DFT results

## V-Ga-Rh compound V6GaRh (space group No. 200)
DFT (r2SCAN) results
density of states within about 0.2 eV of the Fermi level: 0.981 states/eV per atom

## Pd4Ag5 (space group C2/m), -0.75% biaxial strain in the (001) plane
DFT (r2SCAN) results
lattice constant a: 8.852 Å
lattice constant b: 4.008 Å
lattice constant c: 8.535 Å
density: 11.07 g/cm³
mean distance to the nearest neighbour: 2.805 Å
shortest distance from Ag to its first shell of neighbours: 2.800 Å

## 1T-NbTe2 (space group No. 164)
DFT (LDA) results
remark: doubtful: it includes the strain energy of another functional's geometry
energy relative to the C2/m structure: 45.25 meV/atom

## Zn2Ga2S2Se3 (space group No. 164)
PET-MAD-S 1.6+D3(BJ) (machine-learned potential) results
formation energy: -0.76 eV/atom

## CsMgBiCl6 (cesium magnesium bismuth chloride) (space group No. 149), at 3 GPa
DFT-PBEsol results
theoretical band gap: 3.61 eV

## CO2 (space group No. 136)
PBEsol0 results
theoretical smallest direct gap: 9.458 eV

## AlMo5 (space group Cmmm), +1.5% biaxial strain in the (010) plane
EAM (force field) results
energy relative to the unstrained cell: 7.779 meV/atom
mean in-plane stress, positive in tension: 5.115 GPa

## Pd-In compound PdIn5 (space group No. 123), -0.75% uniaxial strain along [110]
hybrid DFT (HSE06) results
theoretical band gap: 0.00 eV

## LaFeO3 (space group R-3c), spins 90° spiral
DFT (r2SCAN) results
theoretical band gap: 0.59 eV

## CuHg2GaS4 (copper mercury gallium sulfide) (space group No. 121)
PET-MAD-S 1.6 (machine-learned potential) results
remark: without LO-TO splitting
highest zone-center phonon: 313 cm-1

## La2YBiO4Te2 (space group Amm2)
SevenNet-l3i5 (machine-learned potential) results
volume: 21.5 Å³/atom

## PbSi4O9 (space group No. 5)
DFT (r2SCAN) results
density: 4.942 g/cm³
mean distance to the nearest neighbour: 1.692 Å
lattice constant a: 7.053 Å
lattice constant b: 11.11 Å
lattice constant c: 4.353 Å
β of the conventional cell: 114.1 °

## Hf4ZrSe10 (hafnium zirconium selenide), freestanding sheet, +1.5% biaxial strain in its plane
DFT (r2SCAN) results
electron affinity: 4.92 eV

## YOs3B2 (yttrium osmium boride) (space group No. 191)
BEEF-vdW results
formation energy: -0.33 eV/atom

## Ni-Co-Al compound Ni2CoAl5 (space group No. 44)
hybrid DFT (HSE06) results
theoretical band gap: 0.00 eV

## Gd2AgPtAl8Ge4 (space group C2/m)
SevenNet-l3i5 (machine-learned potential) results
bulk modulus: 87 GPa

## Ni-Ga-In compound Ni6Ga2In (space group No. 12)
PET-OMat-S (machine-learned potential) results
lowest optical phonon at the zone centre (negative if imaginary): -51.49 cm⁻¹

## CaAl2Sb (calcium aluminum antimonide) (space group No. 123)
r2SCAN+SOC results
remark: doubtful
mean Fermi velocity: 7.511 10⁵ m/s

## KLiSe (space group P4/nmm)
WC results
remark: doubtful
hole mass (harmonic mean over directions): 0.989 m_e

## PbMg7S6Se2 (space group No. 156)
r2SCANh results
volume: 24.7 Å³/atom

## HP1-SiS2 (space group P21/c), -2.4% uniaxial strain along [001]
rev-vdW-DF2 results
hole mass (harmonic mean over directions): 1.270 m_e
energy relative to the unstrained cell: 2.144 meV/atom
uniaxial stress, positive in tension: -1.203 GPa

## Zr2GeC MAX phase (space group P63/mmc)
hybrid DFT (HSE06) results
volume: 16.4 Å³/atom

## Cr2AlC (chromium aluminum carbide) (space group No. 160)
rMS-RPBEl results
formation energy: -0.06 eV/atom

## Pt3Ni2CuAl6 (space group Cmmm), -2.25% biaxial strain in the (001) plane
LAK results
theoretical band gap: 0.00 eV